Computed values

monoclinic hafnium oxide, point defect Moᵢ, spin magnetic moments of 1 and 2 μB in charge states +5 and +4, respectively by DFT (r2SCAN) (remark: the spin is unsure; an unsure charge correction; such energies were too low in their lab check) -> vertical emission energy if radiative (electron capture at charge +5) 2.99 eV